First-principles data

(001) HfV2 surface in I4_1/amd
functional: r2SCAN meta-GGA
surface energy: 2.09 J/m²

Tl4OF2 in I-42m
functional: vdW-DF-cx
density: 8.31 g/cm³
energy above competing phases: 52 meV/atom

r-BN
functional: DD-r2SCANH
excess of the least direct gap over the band gap by DD-r2SCANH: 0.79 eV

Cs2Pd3PtSb4 in P2
functional: r2SCAN+rVV10
net moment: 0.00 μB per atom

WS2: monolayer WS2 with 3 W removed, structure f79e6e
functional: our DFT code (PBEsol)
energy from the start: 1.55 eV

PbMgGe2Cl14 in P-31c
functional: vdW-DF-cx
calculated band gap: 1.77 eV

Ba5Al4Si4H6 in R-3m
functional: r2SCAN+rVV10
volume: 21.0 Å³ per atom

cotunnite (PbCl2), ion: Cl, by: vacancy, directions: 3
functional: r2SCAN+rVV10 (on a learned potential's structures, which DFT didn't relax again where its forces were small, with any size correction from that potential's own relaxations)
migration barrier for Cl by vacancies in all three directions: 0.35 eV

LaCoGe in P4/nmm, NM calculation
functional: r2SCAN meta-GGA
density: 7.27 g/cm³
cohesive energy: 4.71 eV/atom
states at Fermi level: 0.725 per eV per atom

ZnSbO2Br in P4mm, orbitals: Br O Sb Zn
functional: r2SCAN+D4
depth of a free layer's highest filled level below the vacuum's: 4.87 eV
step in the vacuum level across a free layer: 4.15 eV
calculated excess of a free layer's band gap over the crystal's: -2.42 eV
net moment of a free layer: 0 μB per nm²
exfoliation energy: 77.0 meV/Å²

ScFe2Si2 in I4/mmm
functional: r2SCAN meta-GGA
largest atomic moment: 2.50 μB
magnetisation: 0.79 T
size of the spin polarisation at Fermi level: 7 %
lead of parallel spins over the best other order: 23 meV per magnetic atom

(100) BaNiN surface in P4_2/mmc
functional: r2SCAN+rVV10
work function: 2.18 eV

TlAlO2 in R32
functional: HSE06 hybrid DFT
calculated band gap: 3.41 eV

CuAlS2 with 10^15 magnesium dopant atoms per cubic centimetre, synthesized at 850 °C with the anion share set to 1 and the copper share to 1
functional: VASP (PBEsol with hybrid band edges)
log10 of the holes per cm³: 15.77
log10 of the compensating charge per cm³: 18.49
supersaturation: -1.24 eV

Pd5Pb4 in P-3m1
functional: r2SCAN+rVV10
volume: 20.8 Å³ per atom

Be-doped GaP (1×10¹⁵ cm⁻³) under +0.39% strain
functional: effective-mass theory with HSE06 parameters and dopant level
binding energy: 46.8 meV